Simulation summary

| formula | system | functional | remark | lowest-formation-energy charge state with the Fermi level at the valence band edge of amorphous InGaZnO4 [e] | defect charge state with the Fermi level at the conduction band edge of amorphous InGaZnO4 [e] |
|---|---|---|---|---|---|
| substitutional Cu on an Ga site near the amorphous Al2O3/amorphous InGaZnO4 interface | 1.9 angstroms inside the InGaZnO4 (amorphous) from interface 1 | HISS | one site in one model; shallow levels aren't counted; includes a wider rearrangement of the stack; its depth differs with its charge | 2 | -1 |
| O vacancy in the vicinity of the a-InGaZnO4/a-SiO2 interface (model no. 2) | within a-SiO2, 4.4 Å beyond interface 1, first shell of 2 Si | r²SCAN | one site in one model; shallow levels aren't counted; a nearby site is lower; a lower state of another sort isn't counted | 2 | 0.00 |